First-principles data

According to anisotropic Eliashberg theory in r²SCAN, PaAs₂ (P4/nmm) has a superconducting temperature by anisotropic Eliashberg theory in r2SCAN of 0.7 K. According to hybrid DFT (HSE06), tin(II) chloride fluoride (Pnma) has a theoretical band gap of 4.22 eV. According to DFT (r2SCAN), Ba₆ZrO₈ (Fm-3m) has an electronic permittivity of 3.67, a lowest optical vibration of 26 cm⁻¹ and a highest vibration at Γ, with the longitudinal shift of 544 cm⁻¹. At the hybrid DFT (HSE06) level, CdAlBiTe (R3m) shows a theoretical least direct gap of 0.58 eV, a density of 5.90 g/cm³ and an energy above competing phases of 4 meV/atom. At the DFT (r2SCAN) level, NbVC (P3m1) shows a phonon-limited resistivity at 300 K of 28.7 μΩ cm. According to G₀W₀@r²SCAN, with spin-orbit coupling where it matters, at 300 K, orthorhombic calcium bismuth tantalate has a density-of-states mass of the holes by G0W0 of 6.95 mₑ. At the PBEsol, from the optical spectrum level, Sr₄PtCu₃ (Pmm2) (wavelength: 633, thickness: 10) shows a plasma energy of the free electrons of 3.50 eV. At the DFT (r2SCAN) level, GaAl₃N₄ (Pm) shows an energy of formation of -1.39 eV/atom. According to r²SCAN+rVV10, scheelite-type silver perrhenate has a net moment of 0.00 μB/atom. At the Meep, on r²SCAN with the gap of HSE06 level, orthorhombic magnesium silicon nitride (Pna2₁) shows an efficiency of a flat lens's zone at 633 nm of 25 %. At the DFT (r2SCAN) level, MgNi₃Si₂ (P6/mmm) shows an energy of formation of -0.47 eV/atom. According to Boltzmann equation in r²SCAN+U, Dy₂NiTcO₆ (P2₁/c) (remark: without scattering by spins) has a ratio of the best direction's lattice thermal conductivity to the worst's at 300 K by the Boltzmann equation in r2SCAN+U of 1.15, a lattice thermal conductivity in its worst direction at 300 K by the Boltzmann equation in r2SCAN+U of 4.69 W/(m K) and a mean lattice thermal conductivity at 300 K by the Boltzmann equation in r2SCAN+U of 5.05 W/(m K). At the DFT (r2SCAN) level, a (021)-oriented surface of Sc₅Ga₃ (C2/m) shows a work function of 3.17 eV. At the hybrid DFT (HSE06) level, Ca₂Ga₂SeS₄ (P-3m1) shows a theoretical least direct gap of 1.09 eV. According to r²SCAN+rVV10, Hg₄Te₃Se (Pmn2₁) has an energy of formation of -0.17 eV/atom. At the DFT (r2SCAN) level, monoclinic strontium zinc tungstate shows a net moment of 0.00 μB/atom. At the DFT (r2SCAN) level, Cd₂ZnTe₃ (Cc) shows an energy of formation of -0.56 eV/atom. According to DD-r²SCANH with spin-orbit coupling, Mg₂ZnSe₂S (Cmc2₁) has a theoretical band gap of 4.34 eV. At the r²SCAN+rVV10 level, Cu₂InAlS₄ (I-4) shows a volume of 19.5 Å³/atom. According to Boltzmann equation in r²SCAN, Ca₃SiO (Pnma) has a share of the lattice thermal conductivity that is tunnelling between modes at 300 K by the Boltzmann equation in r2SCAN of 14.82 %, a ratio of the lattice thermal conductivity in r2SCAN at 300 K in the best direction to that in the worst of 1.07, a lattice thermal conductivity in r2SCAN at 300 K in the worst direction of 3.40 W/(m K), a mean width of the phonons, as a share of their frequency, in r2SCAN at 300 K of 2.5 % and a mean lattice thermal conductivity at 300 K by the Boltzmann equation in r2SCAN of 3.50 W/(m K). According to DFT (r2SCAN), Tm6Ni2Sn (Immm) (wavelength: 430, thickness: 10) has a mean absorption of a small sphere in water from 400 to 700 nm of 17.4 μm² per μm³, a mean absorption of a small sphere in water from 700 to 1350 nm of 5.7 μm² per μm³ and a mean ε2 of the transitions between bands from 800 to 2500 nm of 38.9. At the HSE06, on the structure from r²SCAN+U level, NaSrVF₆ (P2₁2₁2₁) shows an electronic permittivity of 2.07. According to DFT (r2SCAN), MgAl₂Si₂ (P-3m1) has an energy of formation of -0.02 eV/atom. According to DFT (r2SCAN), Ca₃AlN₃ (P2₁/c) has a density of 3.09 g/cm³, an energy above competing phases of -8 meV/atom and a cohesive energy of 4.67 eV/atom. In experiments on it, the density is 2.993 g/cm³ (monoclinic, single crystal, calculated from X-ray cell). At the DD-r²SCANH with spin-orbit coupling level, Ta₂AsS₁₀ (P2₁2₁2) shows an excess of the least direct gap over the band gap by DD-r2SCANH of 0.08 eV. At the r²SCAN+rVV10 level, a (110)-oriented surface of In₂SiTe (I-42d) shows an ionization energy of 4.97 eV. According to DFT (r2SCAN), a (010)-oriented surface of WMoC₂ (Pmm2) has a surface energy of 3.79 J/m2. At the DFT (r2SCAN) level, BaNb8O14 (Pbam) shows a density of 6.39 g/cm³, an energy above competing phases of -26 meV/atom and a cohesive energy of 6.83 eV/atom. According to PBEsol, for the best-conducting or the mean polarisation, L21 Ni₂HfSn (wavelength: 555, thickness: 200) (remark: above a zero of ε1 at 0.71 eV that is too damped to count) has an energy of the lowest plasmon for the best-conducting or the mean polarisation of 17.22 eV. At the r²SCANh level, Li₅NbO₅ (C2/m) (remark: without LO-TO splitting) shows a top optical phonon of 751 cm-1. At the Boltzmann equation in r²SCAN, with Ca's mass set to 300 level, Ca2Sn (Pnma) (temperature: 300, mass of: Ca, mass: 300.0) shows a share of the lattice thermal conductivity that is tunnelling between modes at 300 K by the Boltzmann equation in r2SCAN, with one element's mass changed of 7.82 %, a share of the heat-carrying phonons' scattering that is by four-phonon collisions at 300 K by the Boltzmann equation in r2SCAN, with one element's mass changed of 7.9 %, a free path beyond which half of the heat is carried at 300 K by the Boltzmann equation in r2SCAN, with one element's mass changed of 15.7 nm, a lattice thermal conductivity along a at 300 K by the Boltzmann equation in r2SCAN, with one element's mass changed of 0.72 W/(m K), a lattice thermal conductivity along b at 300 K by the Boltzmann equation in r2SCAN, with one element's mass changed of 0.98 W/(m K) and a lattice thermal conductivity along c at 300 K by the Boltzmann equation in r2SCAN, with one element's mass changed of 0.90 W/(m K). According to DFT (r2SCAN), Pt5Ag (P-3m1) has a bulk modulus of 232 GPa.